Q: What does LDA give for OsRuFe<sub>2</sub>P<sub>8</sub> (osmium ruthenium iron phosphide) (#12) (remark: doubtful: it includes the strain energy of another functional's geometry)?
A: The alloy formation enthalpy from the P2/m parent compounds RuFeP<sub>4</sub> and OsFeP<sub>4</sub> is -0.758 meV per atom.